| crystal | space group | case | functional | remark | result |
|---|---|---|---|---|---|
| Pb5SSe2Te2 | C2/m | - | PET-MAD-S 1.6 (machine-learned potential) | - | formation energy -0.61 eV/atom |
| Hf4Co7Ge6 | Im-3m | Zr substituting for Hf, 1 in 8 | HSE06 hybrid DFT | - | density of states within about 0.4 eV of the Fermi level 0.419 states/eV per atom |
| (010) Ba4 I4 Te1 surface | C2/m, no. 12 | 4.9 Å film | BEEF-vdW | doubtful: it includes the strain energy of another functional's geometry | surface energy 0.30 J/m2 |
| Au1 Hf1 N1 | - | (010) film, about 10 Å thick (on the ordered crystal's own axes), with Cu for the outermost Au | optB88-vdW | doubtful | density of states within about 0.2 eV of the Fermi level 0.338 states/eV per atom |
| (100) Au1 Ir1 Ti1 surface | C2/m, no. 12 | 8.7 Å film | r2SCAN meta-GGA | - | surface energy 1.95 J/m2 |
| (001) Mo2 Pd6 Pt1 surface | C2/m, no. 12 | 11.6 Å film | r2SCAN meta-GGA | - | surface energy 2.44 J/m2 |
| Au3 Cu5 Sn8 | P-3m1, no. 164 | neutral antisite copper on the gold sublattice (site 1 of 2), 48-atom cell | HSE06 hybrid DFT | - | density of states within about 0.4 eV of the Fermi level 0.293 states/eV per atom |
| (100) Ca1 Ge1 Ni1 surface | P4/nmm, no. 129 | 8.3 Å film | HSE06 hybrid DFT | - | work function 3.28 eV |
| (001) Mo2 Nb1 surface | I4/mmm, no. 139 | 19.1 Å film | DFT (PBEsol) | - | work function 3.98 eV |
| Co2 Fe3 Ni2 Ru1 | Fmm2, no. 42 | - | PET-OMat-S (machine-learned potential) | - | volume 11.4 Å³/atom |
| Au1 Bi2 Y1 | P4/mmm, no. 123 | - | r2SCAN+rVV10 | - | density of states within about 0.4 eV of the Fermi level 0.461 states/eV per atom |
| (100) Ba1 Ca1 O1 Sb2 Sr2 surface | I4mm, no. 107 | 12.3 Å film | mBEEF | - | work function 3.00 eV |
| Al2 Ga1 N6 Sc3 | Cm, no. 8 | - | DFT (PBEsol) | - | formation energy -1.45 eV/atom |
| Zr3TiIn3Se8 | R-3m | neutral Zr vacancy, 30-atom cell, from the pure elements | DFT-LDA | doubtful: it includes the strain energy of another functional's geometry | formation energy 2.50 eV |
| Sr2Au4InGa3 | P-4m2 | neutral Au vacancy (site 1 of 3), 30-atom cell | r2SCAN meta-GGA | - | density of states within about 0.4 eV of the Fermi level 0.439 states/eV per atom |
| Sb6S4Se2Te3 | Cm | sheet, 1 layer | HSE12s | - | mean electron effective mass 0.14 m_e |
| Hf2 P1 Se2 | C2/m, no. 12 | - | rev-vdW-DF2 | - | calculated band gap 0.00 eV |
| (10-10) Al1 Ni5 surface | P-62m, no. 189 | 3.7 Å film | DFT (PBEsol) | - | surface energy 2.74 J/m2 |
| Cs1 Cu3 K2 Sb2 | R-3m, no. 166 | - | rSCAN | - | calculated widest gap near the Fermi level 1.284 eV; calculated gap between filled and empty levels 1.284 eV |
| N7 Sc4 Y3 | R-3m, no. 166 | - | SCAN0 | - | calculated widest gap near the Fermi level 1.805 eV; calculated gap between filled and empty levels 1.805 eV |
| (100) Ge2 La1 Ni1 Pd1 surface | P4/nmm, no. 129 | 8.4 Å film | optB86b-vdW | - | density of states within about 0.2 eV of the Fermi level 0.500 states/eV per atom |
| (0001) potassium calcium bromide surface | R-3, no. 148 | 14.3 Å film | HSE12 | - | electron affinity 2.61 eV |
| S2 Se1 Sn6 Te3 | C2/m, no. 12 | bromine dopant on a tellurium site (site 2 of 2), 1 in 9 | mBEEF | doubtful: it includes the strain energy of another functional's geometry | substitution energy -0.18 eV |
| (100) Au1 In1 Pd4 surface | C2/m, no. 12 | 16.8 Å film | MGGAC | doubtful | density of states within about 0.2 eV of the Fermi level 0.425 states/eV per atom |